Simulation summary

r²SCAN+rVV10 predicts that RbBS3 (space group P2_1/c, #14) has an elongation of the Wulff shape of 1.57, an equilibrium morphology flatness of 1.01, an area fraction of the dominant facet family in the Wulff shape of 34 %, an area-averaged γ of the equilibrium crystal shape (ECS) of 0.285 J/m2, a nanoparticle formation energy (size 5 nm) of -0.802 eV per atom and a sphericity of the Wulff shape of 0.92.